[r²SCAN] ferroelectric LiNbO3 in R3c, Se on O's site (remark: this charge state isn't settled): shortest Se–Li bond length, q = -1 = 2.26 Å, Se dopant offset from the lattice site at q = -1 = 0.44 Å